DFT results

Within DFT-LDA, the intermetallic Fe2Ni5(100) surface (C2/c) (10.9 Å slab) (remark: doubtful: it includes the strain energy of another functional's geometry) is found to have a surface energy γ of 3.25 J m⁻². Within r2SCAN+rVV10, the intermetallic Mg3Zr4(0001) surface (P6_3/m) (5.0 Å slab) is found to have a work function Φ of 3.88 eV.